First-principles data

We ran r2SCAN on the (010) surface plane of orthorhombic MnFeAl12 intermetallic (Amm2) (top layer 4 Al, then MnFeAl4) and found that its surface energy γ is 1.3 J/m^2.
When the (0001) surface plane of hexagonal RhPb intermetallic (P6/mmm) (top layer a half layer of Pb, then Rh3Pb) is calculated with r2SCAN, the surface energy γ is 0.9 J/m^2.